* orthorhombic Au4PbSiP2Sb2 (space group No. 38): DFT (LDA) (remark: doubtful: it includes the strain energy of another functional's geometry) enthalpy of mixing ΔH_mix from the Amm2 end members Au2PbPSb and Au2SiPSb 35.05 meV/atom